Calculated properties

1. Ca2ThTe2S2 (Cmmm): r2SCAN meta-GGA hole effective mass (harmonic mean over directions) 0.415 m_0, maximum zone-centre vibrational frequency of the computational cell 254.6 cm^-1, mixing enthalpy with respect to Cmmm Ca2ThTe4 and Cmmm Ca2ThS4 47.31 meV atom⁻¹
2. rhombohedral LiYO2 (No. 166): DFT-LDA hole effective mass (harmonic mean over directions) 1.296 m_0, single-crystal elastic constant C11 206.5 GPa, single-crystal elastic constant C12 63.53 GPa, single-crystal elastic constant C13 54.05 GPa, single-crystal elastic constant C33 241.8 GPa
3. tetragonal CaCu2GeS4 (No. 121): DFT (PBEsol) hole effective mass (harmonic mean over directions) 0.787 m_0, Hill shear modulus 15.49 GPa, Hill Young's modulus E_H 43.15 GPa, single-crystal elastic constant C11 103.6 GPa, single-crystal elastic constant C12 75.53 GPa
4. monoclinic In4YLa3S12 (No. 6): DFT (PBEsol) hole effective mass (harmonic mean over directions) 0.535 m_0, Hill shear modulus 24.18 GPa, Hill Young's modulus E_H 65.11 GPa, maximum zone-centre vibrational frequency of the computational cell 319.0 cm^-1, polycrystalline Poisson's ratio ν (Hill average) 0.346, polycrystalline longitudinal sound velocity 4.537 km/s
5. trigonal SnPb2STe2 (No. 156): vdW-DF3-opt2 (remark: doubtful) hole effective mass (harmonic mean over directions) 0.086 m_0
6. cubic RhNbGe (No. 216): LMBJ hole effective mass (harmonic mean over directions) 0.401 m_0
7. triclinic Co4SbAs3S4 (No. 1): r2SCAN meta-GGA (remark: doubtful) hole effective mass (harmonic mean over directions) 0.540 m_0
8. CsRbZnS (F-43m): r2SCAN meta-GGA hole effective mass (harmonic mean over directions) 1.117 m_0
9. orthorhombic Li2GeSe3 (No. 44): mBJ hole effective mass (harmonic mean over directions) 1.082 m_0
10. orthorhombic Rb6Cs2Te3Se (No. 42): r2SCAN meta-GGA hole effective mass (harmonic mean over directions) 2.270 m_0, maximum zone-centre vibrational frequency of the computational cell 94.25 cm^-1, mixing enthalpy with respect to P-4m2 CsRb3Te2 and P-4m2 CsRb3Se2 4.406 meV atom⁻¹
11. monoclinic Na5KO2S (No. 8): DFT (PBEsol) (remark: doubtful) hole effective mass (harmonic mean over directions) 6.295 m_0
12. BaBiBO4 (C2/m): DFT (PBEsol) (remark: doubtful) hole effective mass (harmonic mean over directions) 2.496 m_0